First-principles data

1. ordered Ga₁.₅Al₁.₅NSb₂ [P3m1, No. 156]: DFT (r2SCAN) E_f 0.09 eV per atom
2. Cs2NaAsBr2Cl4 [I4/mmm]: DFT (r2SCAN) E_f -1.64 eV per atom
3. HfPd₂O₆ [P-31m, No. 162]: MACE-MPA-0 (machine-learned potential) E_f -1.47 eV per atom
4. Ti5Pt3 [P-4m2]: DFT (PBEsol) E_f -0.84 eV per atom
5. Ti₄RhAg [P4/mmm, No. 123]: WC E_f -0.35 eV per atom
6. GaAlB3N5 [R3m]: DFT (PBEsol) E_f -0.89 eV per atom
7. Ag₅InF₈ [C2/m, No. 12]: PET-MAD-S 1.6 (machine-learned potential) E_f -1.61 eV per atom
8. Zr3BN [R-3]: SevenNet-l3i5 (machine-learned potential) E_f -0.92 eV per atom
9. LaHfPd₂ [P4/mmm, No. 123]: DFT (PBEsol) E_f -0.67 eV per atom
10. LiCd₂AlSe₄ [I-42m, No. 121]: PET-MAD-S 1.6 (machine-learned potential) E_f -1.02 eV per atom
11. Nb2Fe3Sn2 [R3m]: DFT (r2SCAN) E_f 0.05 eV per atom
12. Y₂SbTe [P4/mmm, No. 123]: DFT (r2SCAN) E_f -1.52 eV per atom
13. Ge₃Pb₅ [P-43m, No. 215]: DFT (PBEsol) E_f 0.31 eV per atom
14. Y2S [P63mc]: DFT-LDA E_f -1.48 eV per atom
15. Ti₄NbVSi₄ [P4/m, No. 83]: DFT (r2SCAN) E_f -0.77 eV per atom
16. YTeF [P4/nmm, No. 129]: TPSS (remark: doubtful: it includes the strain energy of another functional's geometry) E_f -2.01 eV per atom
17. Sc₂AgF₈ [C2/m, No. 12]: hybrid DFT (HSE06) E_f -3.19 eV per atom
18. Cu₃Au₃Ga₂ [Fmmm, No. 69]: rMS-RPBEl (remark: doubtful: it includes the strain energy of another functional's geometry) E_f -0.13 eV per atom
19. SrPt₂B₂C [I4/mmm, No. 139]: AM05 (remark: doubtful: it includes the strain energy of another functional's geometry) E_f -0.48 eV per atom
20. LaInS2 [R3m]: DFT-LDA (remark: doubtful: it includes the strain energy of another functional's geometry) E_f -1.42 eV per atom
21. NbZr₄TiN₆ [P4mm, No. 99]: PET-OMat-S (machine-learned potential) E_f -1.64 eV per atom
22. ordered In₀.₂Al₀.₈Sb₀.₈As₀.₂ [Cm, No. 8]: DFT (PBEsol) E_f -0.15 eV per atom
23. In2SnSe [I-42d]: r²SCAN+rVV10 E_f -0.28 eV per atom
24. Cu₂ZnBr₄ [I-42m, No. 121]: r²SCAN+D3(BJ) E_f -0.76 eV per atom
25. Be2Ge2P3Sb [C2]: SCAN+rVV10 E_f -0.20 eV per atom
26. Hf₂Ta₂CN₃ [P3m1, No. 156]: hybrid DFT (HSE06) E_f -1.28 eV per atom
27. MoSn2 [I4/mcm]: r²SCAN+SOC E_f 0.07 eV per atom
28. Nb₃Rh [Pm-3n, No. 223]: TPSS (remark: doubtful: it includes the strain energy of another functional's geometry) E_f -0.24 eV per atom
29. NiAs-type CoS [P63/mmc]: hybrid DFT (HSE06) E_f -0.25 eV per atom; vs experiment: formation enthalpy = -20.2 kcal/mol, or -0.438 eV/atom (298 K)
30. TaRe₂S₅Se [P3m1, No. 156]: BEEF-vdW E_f -0.52 eV per atom
31. Mg₃PbSe₄ [Pmmm, No. 47]: PET-OMat-S (machine-learned potential) E_f -1.00 eV per atom
32. ordered CdSn₀.₅Si₀.₅Bi₂ [I-4, No. 82]: vdW-DF-C09 E_f 0.25 eV per atom